Calculated properties

| Compound | Space group | Case | Theory | Remark | Result |
|---|---|---|---|---|---|
| gaseous Mo(CO)5(NMe3) | - | name: pentacarbonyl(trimethylamine)molybdenum | ωB97X-D3(BJ) | - | ∠(C–Mo–N)_max 178 ° |
| monoclinic HfO2 | - | H_i-Ba_Hf associate, net magnetization 0 μB (q = +1), 1 μB (q = 0) | DD-r²SCAN | one charge is never the lowest (negative U); the host also self-traps holes; such values missed their lab check | vertical optical ionization energy, hole to the valence band, initial charge state +1 5.94 eV |
| amorphous In-Ga-Zn oxide (In:Ga:Zn = 10:1:1) | - | O atom (neighbours Ga at 1.86 Å (which has 4 O), In at 2.18 Å (5 O), In at 2.41 Å (5 O), In at 2.42 Å (6 O); 2.45 Å from the defect) at interstitial H (charge -1; as H on metal; nearest metals In at 1.9 Å, In at 2.1 Å, Ga at 2.3 Å, Ga at 2.6 Å and In at 2.8 Å) | r2SCAN | such values missed their lab check; a learned potential made the glass; usually not the lowest form at this charge | NQCC C_Q for ¹⁷O 3.70 MHz; EFG tensor asymmetry 0.62 |
| Si dangling bond with two Si and one O back bonds near the Si(001)/HfO2 interface | - | 0.4 Å into the Si from interface 1, the upper (001) face of Si against HfO2, total charge +1, reaction: Si-H → bare Si + H in a nearby bond | HISS | one path at one site in one model; the same calculation in HSE06 missed its lab check | transition-state total energy relative to the neutral passivated site plus a hole at the Si valence-band top 2.48 eV; product-state energy relative to the isolated neutral passivated site and a hole at the top of the Si valence band 1.44 eV |
| AlN | - | Ca_Al-C_N associate, charge -1, spin 1/2, about C3v symmetry, nucleus: Ca with 3 N at 2.19 to 2.20 Å and 1 C at 2.25 Å, part of the defect, 2.25 Å from the atom with the most spin | PBEsol on HSE06 geometries | the isotropic part lacks core polarization | isotropic hyperfine coupling constant a_iso of ⁴³Ca -49.7 MHz; anisotropic ⁴³Ca hyperfine constant b (A∥ = a + 2b) -8.25 MHz |
| an extra Be atom in hydrogenated amorphous silicon nitride (SiN:H) with 20% H | - | charge +1, Fermi level at mid-gap, mean over cells' lowest sites | r2SCAN | not checked against measurements; the glass is a bond-switching model; an electronic state is unsure; the glass settled further in some cells; the guest binds to a flaw of the glass in some cells | solution energy relative to bulk Be 0.22 eV; insertion energy relative to an isolated Be atom -3.58 eV |
| GB diffusion of B in fcc Ir, Σ9 (221)[1-10] symmetric tilt boundary | - | - | RPBE | the same calculation in r2SCAN missed its lab check | E_seg relative to the most stable bulk Ir site (negative = bound) -1.55 eV |
| amorphous indium gallium oxide with an atomic In:Ga ratio of 1:5 | - | Ga atom (bonded to 4 O; 3.71 Å from the defect) (the lower in coupling of 2 such) at interstitial H (charge +1; as a hydroxyl; nearest metals Ga at 2.5 Å, Ga at 2.6 Å, In at 2.8 Å, Ga at 2.8 Å and In at 2.9 Å) | LAK on r²SCAN geometries | such values missed their lab check; a learned potential made the glass | ⁷¹Ga quadrupole coupling C_Q (eQV_zz/h) -9.5 MHz |
| C | Fd-3m | interstitial Li at the Lomer edge dislocation, Burgers vector 1/2⟨110⟩, line along ⟨110⟩, glide plane (001), core structure: 5/7 ring, one defect per 10.1 Å of line | HSE06 on r²SCAN geometries | not checked against measurements; the crystal between the cell's cores is strongly sheared | equilibrium charge state q at the dislocation core for E_F = E_VBM + E_g/2 0.00 e; most stable charge state in the bulk with the Fermi level at mid-gap 1 e; charge transition level ε(+1/0) at the dislocation core, relative to the bulk VBM 2.48 eV; charge transition level ε(0/-1) at the dislocation core, relative to the bulk VBM 3.01 eV |
| α-cristobalite SiO2(101) with a single-silanol density of 4.9 nm⁻² | - | band of the O-H stretch of hydrogen-bonded OH bonded to Si (one mode per cell) at the reacting site before the step Hf-O-H* + Zr(NMe2)4 → Hf-O-Zr(NMe2)3* + HNMe2 (earlier: HfCl4 binds at O-H and loses Cl as HCl, then H2O replaces the grafted group's Cl with OH, releasing HCl (three times)), in-plane cell area of 1.6 nm² | r²SCAN+rVV10 | such values missed their lab check in r2SCAN+rVV10; rough for a hydrogen-bonded group | ν_anh (Morse estimate) 3090 cm^-1 |
| tetragonal (P42/nmc) Hf0.5Zr0.5O2 with Ca on 6.25% of the cation sites and compensating vacancies on 3.12% of the O sites | - | clamped to the polar phase's (001) plane at 0% biaxial strain, in its own lowest orientation, one quasi-random Hf15Zr15Ca2O62 cell | HSE06 on r²SCAN+rVV10 geometries | the same calculation in r2SCAN+rVV10 missed its lab check; the tetragonal cell is distorted, and is tetragonal only on average | ΔE relative to the polar Pca2_1 film -4.5 meV per formula unit |
| Ge | - | V_Ge-S_Ge associate, at the measured lattice, charge -1, spin 1/2, about Cs symmetry, nucleus: S with 3 Ge at 2.41 Å, part of the defect, 3.84 Å from the atom with the most spin | HSE06 | probably depends on the cell's size; sensitive to the k-mesh; the isotropic part lacks core polarization | ³³S A-tensor eigenvalue with the smallest absolute value 0.25 MHz; intermediate-magnitude principal value of the ³³S hyperfine tensor -0.68 MHz; largest-magnitude principal component of A(³³S) -0.80 MHz |
| product complex of the gas-phase silylation Rh(acac)(cod) + SiHCl3 → Rh(SiCl3)(cod) + Hacac | - | singlet; Hacac: acetylacetone (enol), acac: acetylacetonate, cod: 1,5-cyclooctadiene | r²SCAN-D4//ωB97X-D3(BJ) | not checked against measurements | enthalpy change from the free reactants at 298 K -9.9 kJ/mol |
| amorphous indium gallium oxide with an atomic In:Ga ratio of 1:1 | - | O atom (bonded to 3 Ga; 2.53 Å from the defect) at interstitial H (charge -1; as H on metal; nearest metals Ga at 1.7 Å, In at 1.9 Å, Ga at 2.9 Å, Ga at 3.0 Å and In at 3.5 Å) | r2SCAN | not checked against measurements; a learned potential made the glass; usually not the lowest form at this charge; without the cell's charged background, about 0.2 eV higher per unit of positive charge; with the core hole its sign may differ | initial-state O 1s core-level binding energy shift relative to the O average in the defect-free film 0.06 eV; initial-state oxygen 1s core-electron binding energy minus that of the same atom without the defect -0.34 eV |
| Si(110) covered with adsorbed H | - | band of the bend of SiH bonded to Ge and two Si (2 modes per cell) at the reacting site before the step H* + H* → H2(g) (at two bonded surface atoms (Ge-H and Ge-H)), in-plane cell area of 1.3 nm² | rev-vdW-DF2 | not checked against measurements | infrared intensity per cell for polarization perpendicular to the surface 0.9 km/mol |
| Al(C2H5)3* → Al(C2H5)2* + C2H5* on Al-terminated Al3Ta(110) with 7.2 CH3 nm⁻² preadsorbed | - | in-plane cell area 1.4 nm² | optB88-vdW//rev-vdW-DF2 | the same calculation in rev-vdW-DF2 missed its lab check on clean surfaces' barriers; it may split as it lands; the layer has a lower arrangement that the search missed; only an estimate, as no saddle converged | activation barrier relative to the adsorbed reactant 1.81 eV |